Calculated properties

| Formula | Space group | Case | Functional | Remark | Result |
|---|---|---|---|---|---|
| HgBi₂ | P-3m1 | (11-20) facet, film thickness 9.0 Å | LDA | doubtful: it includes the strain energy of another functional's geometry | specific surface energy 0.55 J m⁻² |
| Ru₂NiCuAl₂ | P4mm | neutral Ni antisite on the Cu site, vs. pure elements, 24 atoms/cell | r²SCAN+rVV10 | - | E_f -0.11 eV |